## MgYAl (P63/mmc), (10-10) surface, 8.7 Å film
PET-OMAD-S (machine-learned potential) results
surface energy: 1.33 J/m2

## tetragonal NpPd₂Ge₂ (I4/mmm), (100)-oriented surface, 4.1 Å slab
PBEsol results
surface energy: 1.41 J/m2

## AgTaO3 (P4/mbm), (101) surface, 9.6 Å film
SCAN+rVV10 results
remark: doubtful: it includes the strain energy of another functional's geometry
surface energy: 1.12 J/m2

## tetragonal AgHg₂BSe₄ (I-4), (100)-oriented surface, 8.6 Å slab
HSE06 results
remark: doubtful: it includes the strain energy of another functional's geometry
surface energy: 0.26 J/m2

## tetragonal CoPt₈ (I4/mmm), (110)-oriented surface, 5.8 Å slab
r2SCAN results
surface energy: 1.97 J/m2

## tetragonal MoCoGa (I4mm), (110)-oriented surface, 13.7 Å slab
HSE06 results
remark: doubtful: it includes the strain energy of another functional's geometry
surface energy: 1.74 J/m2

## orthorhombic ordered In₀.₅Ga₀.₅N (Pmc2₁), (010)-oriented surface, 11.6 Å slab
PET-OMAD-S (machine-learned potential) results
surface energy: 1.47 J/m2

## In2Ga2AsSb3 (P3m1), (11-20) surface, 4.4 Å film
LDA results
remark: doubtful: it includes the strain energy of another functional's geometry
surface energy: 0.41 J/m2

## VRh (P4/mmm), (101) surface, 10.8 Å film
r2SCAN results
remark: doubtful: the cells may differ in a second way, such as a distortion that only some of them made, so their differences needn't come from the stated change
surface energy: 2.33 J/m2

## cubic Cs₂KRhCl₆ (Fm-3m), (110)-oriented surface, 7.4 Å slab
HSE06 results
surface energy: 0.18 J/m2

## HgZnTe2 (Pna21), (100) surface, 11.5 Å film
PBEsol results
surface energy: 0.21 J/m2

## orthorhombic yttrium nickelate, (100)-oriented surface, 5.5 Å slab
r2SCAN+rVV10 results
surface energy: 1.68 J/m2

## rhombohedral CsRbAuCl (R3m), (11-20)-oriented surface, 9.6 Å slab
vdW-DF-cx results
remark: doubtful: it includes the strain energy of another functional's geometry
surface energy: 0.32 J/m2

## Hf2MoSi2 (P4/mbm), (100) surface, 9.9 Å film
PET-OMAD-S (machine-learned potential) results
surface energy: 2.56 J/m2

## monoclinic Pt₂NiCu₃ (C2/m), (100)-oriented surface, 11.7 Å slab
PET-OMat-S (machine-learned potential) results
surface energy: 1.90 J/m2

## tetragonal Mg₄In₂N (I4₁/amd), (110)-oriented surface, 4.6 Å slab
HISS results
remark: doubtful: it includes the strain energy of another functional's geometry
surface energy: 0.97 J/m2

## tetragonal AgCd₂GaSe₄ (I-42m), (100)-oriented surface, 9.0 Å slab
MACE-MPA-0 (machine-learned potential) results
surface energy: 0.46 J/m2

## Ti5Co (P63/mmc), (10-10) surface, 9.4 Å film
PBEsol results
surface energy: 1.92 J/m2

## tetragonal Tl₂HgSiTe₄ (I-42m), (001)-oriented surface, 14.0 Å slab
r2SCAN results
remark: doubtful: it includes the strain energy of another functional's geometry
surface energy: 0.55 J/m2

## orthorhombic AgInBi (Immm), (100)-oriented surface, 8.3 Å slab
r2SCAN+SOC results
remark: doubtful: it includes the strain energy of another functional's geometry
surface energy: 0.54 J/m2

## monoclinic NaAuSe₂ (P2₁/c), (010)-oriented surface, 16.7 Å slab
HSE06 results
surface energy: 0.70 J/m2

## orthorhombic CoNi₃ (Imm2), (100)-oriented surface, 3.7 Å slab
PET-OMat-S (machine-learned potential) results
surface energy: 2.43 J/m2

## rhombohedral VMo₆ (R-3m), (0001)-oriented surface, 12.6 Å slab
SCAN+rVV10 results
remark: doubtful: it includes the strain energy of another functional's geometry
surface energy: 3.52 J/m2

## Mg2CdZnTe4 (R3m), (11-20) surface, 6.7 Å film
HSE06 results
surface energy: 0.31 J/m2